First-principles data

We ran r²SCAN on HSE06 geometries on interstitial O in wurtzite ZnO in P63mc (charge +1, spin 1/2, about C1 symmetry, nucleus: Zn with 4 O at 1.91 to 2.07 Å, 2.07 Å from the atom with the most spin, mean of 2 alike) (remark: the isotropic part lacks core polarization) and found that its ⁶⁷Zn isotropic hyperfine interaction A_iso is -8.35 MHz and its Zn-67 anisotropic HFCC A_dip (A∥ = A_iso + 2A_dip) is 1.70 MHz. We ran r²SCAN on HSE06 geometries on a vacancy on the zinc sublattice adjacent to a gallium antisite on the zinc site in IGZO in P2/m (Ga and Zn ordered in rows, charge 0, spin 1/2, about Cs symmetry, nucleus: Zn with 4 O at 1.96 to 2.02 Å, 4.38 Å from the atom with the most spin) (remark: this charge is never the stable one; the isotropic part lacks core polarization) and found that its ⁶⁷Zn isotropic hyperfine interaction A_iso is -4.03 MHz and its Zn-67 anisotropic HFCC A_dip (A∥ = A_iso + 2A_dip) is 0.72 MHz.